First-principles data

Task: estimate the PBEsol result for BaMgTe₂ (R-3m).
Answer: energy of formation -1.24 eV/atom

Task: estimate the r2SCAN result for AgAuZnGeSe₄ (I-4).
Answer: energy of formation -0.32 eV/atom

Q: What does r2SCAN give for BaAlGeF (P4/nmm)?
A: The energy of formation is -1.90 eV/atom.

Q: What does r2SCAN give for LiZrPdAl (F-43m)?
A: The energy of formation is -0.69 eV/atom.

Task: estimate the r2SCAN result for Rh3Zn (Pm-3m).
Answer: energy of formation -0.13 eV/atom

Q: What does PBEsol give for Sc4Se5S (Pm)?
A: The energy of formation is -1.73 eV/atom.

Task: estimate the HSE06 result for Pt₆AgSb (Fm-3m).
Answer: energy of formation -0.21 eV/atom

Task: estimate the LDA result for Hf₃ZrCN₃ (Pmmm) (remark: doubtful: it includes the strain energy of another functional's geometry).
Answer: energy of formation -1.98 eV/atom

Task: estimate the PBEsol result for SrO₂ (Immm).
Answer: energy of formation -1.98 eV/atom
As measured, SrO2 (I4/mmm) has a formation enthalpy of -640 kJ/mol, or -2.21 eV/atom (298 K).

Q: What does r2SCAN+D3(BJ) give for CeOHI (R-3m)?
A: The energy of formation is -2.09 eV/atom.

Q: What does HSE06 give for ordered Mg₀.₅Cd₀.₂₅Zn₀.₂₅O (P-4m2) (remark: doubtful: it includes the strain energy of another functional's geometry)?
A: The energy of formation is -1.97 eV/atom.

Q: What does r2SCAN+SOC give for Al₃Sc₂Au₂Zn (P-4m2) (remark: doubtful: it includes the strain energy of another functional's geometry)?
A: The energy of formation is -0.53 eV/atom.

Q: What does r2SCAN give for Lu3AuO6 (P-1)?
A: The energy of formation is -2.98 eV/atom.

Q: What does MACE-MPA-0 (machine-learned potential) give for Mg₂CoSn (P6₃/mmc)?
A: The energy of formation is -0.12 eV/atom.

Q: What does r2SCAN give for CaAuSi (P4/nmm)?
A: The energy of formation is -0.50 eV/atom.

Task: estimate the MACE-MPA-0 (machine-learned potential) result for Nb2WMo (Cmm2).
Answer: energy of formation -0.04 eV/atom

Task: estimate the vdW-DF-cx result for ZnSnAsSb (I2₁2₁2₁) (remark: doubtful: it includes the strain energy of another functional's geometry).
Answer: energy of formation 0.00 eV/atom

Q: What does PET-OMAD-S+D3(BJ) (machine-learned potential) give for YHSe₂ (P2₁/m)?
A: The energy of formation is -1.15 eV/atom.

Task: estimate the HSE06 result for CsKPdI3Cl (Pm).
Answer: energy of formation -1.30 eV/atom

Task: estimate the SCAN+rVV10 result for PbZn3Se2Te2 (R3m).
Answer: energy of formation -0.45 eV/atom

Q: What does r2SCAN give for CsMg₄P₃ (P4/mmm)?
A: The energy of formation is -0.81 eV/atom.

Q: What does r2SCAN give for Zn₆S₅Se (C2/m)?
A: The energy of formation is -0.65 eV/atom.

Task: estimate the LDA result for Ba2LaTaO6 (R-3).
Answer: energy of formation -3.49 eV/atom

Q: What does PET-OMAD-S (machine-learned potential) give for ordered AlP₀.₂₅As₀.₇₅ (R3m)?
A: The energy of formation is -0.46 eV/atom.